DFT results

LaAlO3 (amorphous), reaction La-O + H2 → La-H + H-O of one molecule with one La-O bond, at one 2.4 Å bond picked for a low transition state, with the attacked La bonded to 7 O, and the leaving O to 1 Al and 2 La at angles of 102° and 125° to the bond, at the transition state; r2SCAN+rVV10 (remark: a learned potential made the glass); Bader charge of the attacked La: 2.18 e; Bader charge of the leaving O: -1.47 e; Bader charge of the molecule's attacking H: -0.33 e; Bader charge of the transferred H: 0.27 e